According to r²SCAN, a Ga atom (bonded to 4 O at 1.79 to 1.89 Å) (the lower in coupling of 2 such) in a-InGaZnO4 model prepared by cooling at 270 K/ps (defect-free, melt-quenched sample 2) (remark: such values missed their lab check; a learned potential made the glass) has a C_Q(⁷¹Ga) of 15.9 MHz and an asymmetry ηQ of the quadrupole coupling tensor of 0.84.